cubic ordered Mg0.75Zn0.25Po (space group P-43m, cubic) (temperature: 300) was studied in r²SCAN+rVV10, where its lattice thermal conductivity κ_L in the c direction at 300 K from the phonon BTE with the r2SCAN functional equals 5.14 W/m-K.